Q: What does PBEsol ΔSCF on r²SCAN+rVV10 geometries give for a Cl atom (in Cl3Hf; bonded to Hf; Cl-Hf 2.32 Å; one of 2 alike) of reacted HfCl4 (split into Cl3Hf (on F and O) and Cl (on Al)) on amorphous Al2O3 with a surface fluorine density of 7.2 nm⁻² (adsorbed at a surface density of 0.90 × 10¹⁴ per cm²) (remark: its lab check passed, but had no case like this; one small patch, and a learned potential made the glass; the surface is metastable, as it has a lower form; other products may be lower)?
A: The EB(Cl 2p3/2) (adsorbate-free surface E_vac = 0, calibrated to one experimental line) is 205.03 eV.